When W(CH2)(CH3)5* on Si-terminated t-WSi2(112) is calculated with r²SCAN+rVV10//rev-vdW-DF2 (remark: the same calculation in rev-vdW-DF2 missed its lab check; some starts fell apart, so it may be short-lived), the formation energy (reference species: W(s), CH4(g), H2(g)) is 6.31 eV.
We ran HSE06 on r²SCAN geometries on an O atom (bonded to 1 In, 1 Ga and 1 Zn at 1.84 to 2.09 Å) in amorphous In-Ga-Zn oxide (In:Ga:Zn = 4:2:3) (defect-free, quenched sample 2) (remark: such values missed their lab check; a learned potential made the glass) and found that its oxygen-17 quadrupolar coupling C_Q is 5.58 MHz.
We ran harmonic transition-state theory on optB88-vdW//rev-vdW-DF2 on the reaction SiOH* → OH* + Si* on Ru/Si-terminated CsCl-type RuSi(110) (remark: the same calculation in rev-vdW-DF2 missed its lab check on barriers; no saddle was found on the path) and found that its log10(kf/s⁻¹) at 200 °C is 0.2, its log10(kf/s⁻¹) at 300 °C is 2.5, its log10(kf/s⁻¹) at 400 °C is 4.1 and its log10 of the reverse rate constant in s⁻¹ at 300 °C, per site at unit coverages is 10.3.
We ran rev-vdW-DF2 on the CH3C(CH3)NCCH* fragmentation step giving CH3C(CH3)N* + CHC* on a CoSi(100) slab with an Co/Si mixed termination (remark: this method missed its lab check; the barrier may be too low, as DFT didn't follow the whole path) and found that its forward barrier Ea,fwd, referenced to the adsorbed reactant is 0.71 eV and its transition-state energy relative to the gas-phase reactant is -1.93 eV.
We ran HSE06 on r²SCAN geometries on a Zn atom (bonded to 4 O; 3.45 Å from the defect) at an O vacancy (charge 0; the missing O was bonded to 2 In, 1 Ga and 1 Zn; nearest metals Ga at 1.4 Å, Zn at 1.6 Å, In at 2.5 Å, In at 2.9 Å and Ga at 3.1 Å) in InGaZnO4 in a low-density amorphous state at 5.53 g/cm³ (remark: such values missed their lab check; a learned potential made the glass; the sign means little, as η is near 1) and found that its ⁶⁷Zn quadrupole coupling C_Q (eQV_zz/h) is 20.6 MHz.
When polar o-HfO2 with 6.25% of the cations replaced by Ba and 3.12% of the O sites left vacant as compensation ((001) film at 0% biaxial strain, one quasi-random Hf30Ba2O62 cell) is calculated with r2SCAN (remark: not checked against measurements), the cell length a is 5.295 Å, the b-axis lattice parameter is 5.030 Å and the c-axis lattice constant is 5.121 Å.
We ran r²SCAN+rVV10 on initially bare monoclinic HfO2(-111), after adsorbing 6.9 HF per nm² (1.31 nm² cell) (remark: a rebuilt layer, which a real surface needn't reach; from a provisional projection) and found that its mean ICOHP per H–O bond, added H with 1 O neighbours is -9.06 eV and its mean BO(H–O) by ICOBI, added H bonded to 1 O is 0.74.
We ran HSE06 on r²SCAN geometries on an In atom (bonded to 6 O; 3.80 Å from the defect) at interstitial H (charge +1; as a hydroxyl; nearest metals In at 2.4 Å, In at 2.6 Å, In at 2.7 Å, In at 2.7 Å and Ga at 2.9 Å) in indium gallium oxide (amorphous, 2 In per 1 Ga) (remark: such values missed their lab check, which had only other elements; a learned potential made the glass) and found that its ¹¹⁵In NQCC (C_Q) is 216 MHz.